crystal; symmetry; method; result
Sr2LaNbO6; C2/m; DFT-r2SCAN; "density ρ 5.502 g/cm^3; average nearest-neighbor distance 2.142 Å; lattice constant a 10.20 Å; b 5.969 Å; c-axis length 6.018 Å; angle β between the conventional lattice vectors a and c 124.0 °"
Na2Al2P2S; C2/m; DFT-r2SCAN; "density ρ 2.164 g/cm^3; average nearest-neighbor distance 2.464 Å; lattice constant a 13.06 Å; b 3.830 Å; c-axis length 6.975 Å; angle β between the conventional lattice vectors a and c 121.4 °"
HfVSe3Te; P3m1; rVV10; "density ρ 6.693 g/cm^3; average nearest-neighbor distance 2.661 Å; lattice constant a 3.703 Å; c-axis length 12.41 Å; average nearest-neighbor distance at the 6-coordinate V site 2.580 Å"
IrPtCu2; No. 99; DFT-r2SCAN; "density ρ 16.19 g/cm^3; average nearest-neighbor distance 2.566 Å; lattice constant a 2.714 Å; c-axis length 7.162 Å; average nearest-neighbor distance at the 12-coordinate Pt site 2.702 Å"
Mg2PbGeBi4; I-4; DFT-r2SCAN; "density ρ 6.565 g/cm^3; average nearest-neighbor distance 2.816 Å; lattice constant a 6.686 Å; c-axis length 13.18 Å; average nearest-neighbor distance at the 4-coordinate Bi site 2.884 Å"
ZnGa3N4; No. 215; DFT-r2SCAN; "density ρ 5.978 g/cm^3; average nearest-neighbor distance 1.947 Å; lattice constant a 4.512 Å; average distance between Zn and its 4 nearest neighbours 1.994 Å; average distance between Ga and its 4 nearest neighbours 1.941 Å"
CsScSTe; R3m; DFT-r2SCAN; "density ρ 4.567 g/cm^3; average nearest-neighbor distance 2.945 Å; lattice constant a 4.093 Å; c-axis length 25.37 Å; average nearest-neighbor distance at the 6-coordinate Sc site 2.805 Å"
ordered Si0.25Ge0.75S; No. 8; rVV10; "density ρ 3.219 g/cm^3; average nearest-neighbor distance 2.238 Å; lattice constant a 6.931 Å; b 8.381 Å; c-axis length 6.869 Å; angle β between the conventional lattice vectors a and c 104.6 °"